crystal & measured & method & DMC cohesive energy [eV atom⁻¹] \\
\hline
MgO & cohesive energy = 1000 kJ/mol & diffusion Monte Carlo on cohesion (with LDA's fixed nodes) & 5.16 \\